First-principles data

Compound & Symmetry & Theory & Result \\
\hline
CaPtTeO$_{6}$ & P312, no. 149 & r2SCAN meta-GGA & ⟨q$_{Bader}$⟩(Ca) 1.68 e; ⟨q$_{Bader}$⟩(Pt) 1.65 e; ⟨q$_{Bader}$⟩(Te) 3.35 e; ⟨q$_{Bader}$⟩(O) -1.11 e \\
Fe$_{2}$IrPt$_{2}$ & Immm, no. 71 & r2SCAN meta-GGA & absolute value of the spin moment μ$_{S}$ at the Fe site (SOC included) 3.32 μB; absolute value of the spin moment μ$_{S}$ at the Pt site (SOC included) 0.21 μB \\
Fr$_{3}$TlAs & Cmcm, no. 63 & r2SCAN+rVV10 & volume-normalized absorption cross section of a small nanosphere in water (400–700 nm) 18 μm²/μm³; volume-normalized absorption cross section of a small nanosphere in water (700–1350 nm) 8.5 μm²/μm³ \\
SrAcZn$_{2}$ & Fm-3m, no. 225 & r2SCAN meta-GGA & reflectance dip wavelength 690 nm; reflectivity at the dip wavelength 58 % \\
PtTiO$_{4}$ & I4$_{1}$md, no. 109 & r2SCAN meta-GGA & E$_{form}$ -1.96 eV atom⁻¹ \\
lanthanum diarsenide (LaAs$_{2}$) & I4$_{1}$/amd, no. 141 & r2SCAN meta-GGA & Fermi-level density of states 0.29 per eV per atom \\
sanguite (potassium trichloridocuprate(II)) & - & r2SCAN+U+rVV10 & number of 3p electrons per potassium atom in filled states 6.0; VBM-referenced center of mass of the occupied K 3p partial DOS -11.83 eV; number of 3d electrons per copper atom in filled states 9.3; VBM-referenced center of mass of the occupied Cu 3d partial DOS -3.36 eV; number of 3p electrons per chlorine atom in filled states 5.6; VBM-referenced center of mass of the occupied Cl 3p partial DOS -1.88 eV \\
C$_{5}$H$_{3}$N$_{2}$S$_{2}$ & P2$_{1}$, no. 4 & r2SCAN+rVV10 & elastic constant C$_{44}$ 15.3 GPa; elastic constant C$_{55}$ 1.7 GPa; elastic constant C$_{66}$ 2.8 GPa; elastic constant C$_{15}$ -1.5 GPa; elastic constant C$_{25}$ -0.1 GPa; elastic constant C$_{35}$ 3.0 GPa \\